Computed values

non-crystalline Si₀.₇P₀.₁₆Ca₀.₁₄O₁.₉₄
functional: r²SCAN+rVV10
remark: a learned potential made the glass; the cells have voids; this method failed its lab check; its conductivities tend to be low
harmonic (Allen-Feldman) thermal conductivity at 100 K: 0.425 W/(m K)
harmonic (Allen-Feldman) thermal conductivity at 150 K: 0.581 W/(m K)
harmonic (Allen-Feldman) thermal conductivity at 200 K: 0.689 W/(m K)
harmonic (Allen-Feldman) thermal conductivity at 250 K: 0.766 W/(m K)
harmonic (Allen-Feldman) thermal conductivity at 400 K: 0.904 W/(m K)
harmonic (Allen-Feldman) thermal conductivity at 500 K: 0.955 W/(m K)

non-crystalline Si₀.₉₅Zr₀.₀₅OxNy (N/(N+O) = 0.23)
functional: r²SCAN+rVV10
remark: a learned potential made the glass; this method failed its lab check; its conductivities tend to be low
harmonic (Allen-Feldman) thermal conductivity at 100 K: 0.432 W/(m K)
harmonic (Allen-Feldman) thermal conductivity at 150 K: 0.632 W/(m K)
harmonic (Allen-Feldman) thermal conductivity at 200 K: 0.776 W/(m K)
harmonic (Allen-Feldman) thermal conductivity at 250 K: 0.884 W/(m K)
harmonic (Allen-Feldman) thermal conductivity at 400 K: 1.08 W/(m K)
harmonic (Allen-Feldman) thermal conductivity at 500 K: 1.15 W/(m K)

non-crystalline Hf₀.₈₆La₀.₁₄O₁.₉₃
functional: r²SCAN+rVV10
remark: a learned potential made the glass; this method failed its lab check; its conductivities tend to be low
harmonic (Allen-Feldman) thermal conductivity at 600 K: 0.973 W/(m K)

non-crystalline Zr₀.₅₇Al₀.₃₃Hf₀.₁O₁.₈₃₅
functional: r²SCAN+rVV10
remark: a learned potential made the glass; this method failed its lab check; its conductivities tend to be low
harmonic (Allen-Feldman) thermal conductivity at 100 K: 0.456 W/(m K)
harmonic (Allen-Feldman) thermal conductivity at 150 K: 0.668 W/(m K)
harmonic (Allen-Feldman) thermal conductivity at 200 K: 0.827 W/(m K)
harmonic (Allen-Feldman) thermal conductivity at 250 K: 0.942 W/(m K)
harmonic (Allen-Feldman) thermal conductivity at 400 K: 1.13 W/(m K)
harmonic (Allen-Feldman) thermal conductivity at 500 K: 1.19 W/(m K)

amorphous La60Ga40 oxide
functional: r²SCAN+rVV10
remark: a learned potential made the glass; this method failed its lab check; its conductivities tend to be low
harmonic (Allen-Feldman) thermal conductivity at 100 K: 0.411 W/(m K)
harmonic (Allen-Feldman) thermal conductivity at 150 K: 0.532 W/(m K)
harmonic (Allen-Feldman) thermal conductivity at 200 K: 0.610 W/(m K)
harmonic (Allen-Feldman) thermal conductivity at 250 K: 0.662 W/(m K)
harmonic (Allen-Feldman) thermal conductivity at 400 K: 0.739 W/(m K)
harmonic (Allen-Feldman) thermal conductivity at 500 K: 0.761 W/(m K)

amorphous Al50Sc50 oxide
functional: r²SCAN+rVV10
remark: a learned potential made the glass; this method failed its lab check; its conductivities tend to be low
harmonic (Allen-Feldman) thermal conductivity at 100 K: 0.559 W/(m K)
harmonic (Allen-Feldman) thermal conductivity at 150 K: 0.856 W/(m K)
harmonic (Allen-Feldman) thermal conductivity at 200 K: 1.07 W/(m K)
harmonic (Allen-Feldman) thermal conductivity at 250 K: 1.23 W/(m K)
harmonic (Allen-Feldman) thermal conductivity at 400 K: 1.48 W/(m K)
harmonic (Allen-Feldman) thermal conductivity at 500 K: 1.56 W/(m K)

amorphous Si93Al7 oxynitride with 91% N
functional: r²SCAN+rVV10
remark: a learned potential made the glass; this method failed its lab check; its conductivities tend to be low
harmonic (Allen-Feldman) thermal conductivity at 100 K: 0.520 W/(m K)
harmonic (Allen-Feldman) thermal conductivity at 150 K: 0.860 W/(m K)
harmonic (Allen-Feldman) thermal conductivity at 200 K: 1.13 W/(m K)
harmonic (Allen-Feldman) thermal conductivity at 250 K: 1.33 W/(m K)
harmonic (Allen-Feldman) thermal conductivity at 400 K: 1.68 W/(m K)
harmonic (Allen-Feldman) thermal conductivity at 500 K: 1.80 W/(m K)

non-crystalline As₁₇Sb₁₃Se₇₀
functional: r²SCAN+rVV10
remark: a learned potential made the glass; this method failed its lab check; its conductivities tend to be low
harmonic (Allen-Feldman) thermal conductivity at 100 K: 0.135 W/(m K)
harmonic (Allen-Feldman) thermal conductivity at 150 K: 0.143 W/(m K)
harmonic (Allen-Feldman) thermal conductivity at 200 K: 0.145 W/(m K)
harmonic (Allen-Feldman) thermal conductivity at 250 K: 0.147 W/(m K)
harmonic (Allen-Feldman) thermal conductivity at 400 K: 0.149 W/(m K)
harmonic (Allen-Feldman) thermal conductivity at 500 K: 0.149 W/(m K)

amorphous Al80Li20 oxide
functional: r²SCAN+rVV10
remark: a learned potential made the glass; this method failed its lab check; its conductivities tend to be low
harmonic (Allen-Feldman) thermal conductivity at 600 K: 1.80 W/(m K)

non-crystalline Zn₀.₅₆Ge₀.₃W₀.₁₄O₁.₅₈
functional: r²SCAN+rVV10
remark: a learned potential made the glass; this method failed its lab check; its conductivities tend to be low
harmonic (Allen-Feldman) thermal conductivity at 600 K: 0.711 W/(m K)

non-crystalline Hf₀.₄₈Zr₀.₃₁Al₀.₂₁OxNy (N/(N+O) = 0.07)
functional: r²SCAN+rVV10
remark: a learned potential made the glass; this method failed its lab check; its conductivities tend to be low
harmonic (Allen-Feldman) thermal conductivity at 100 K: 0.407 W/(m K)
harmonic (Allen-Feldman) thermal conductivity at 150 K: 0.583 W/(m K)
harmonic (Allen-Feldman) thermal conductivity at 200 K: 0.718 W/(m K)
harmonic (Allen-Feldman) thermal conductivity at 250 K: 0.817 W/(m K)
harmonic (Allen-Feldman) thermal conductivity at 400 K: 0.979 W/(m K)
harmonic (Allen-Feldman) thermal conductivity at 500 K: 1.03 W/(m K)

amorphous Si71P15Zr14 oxide
functional: r²SCAN+rVV10
remark: a learned potential made the glass; this method failed its lab check; its conductivities tend to be low
harmonic (Allen-Feldman) thermal conductivity at 600 K: 0.964 W/(m K)